With HSE06, we obtain for rhombohedral CdAlSbS in R3m, #160 a formation energy of -0.6 eV per atom.